K2NiF4-type calcium orthosilicate
functional: r2SCAN+U
mass density: 3.86 g cm⁻³
observed: Ca2SiO4 (phase not stated): density 2.97 g/cm³ (293 K, approximate)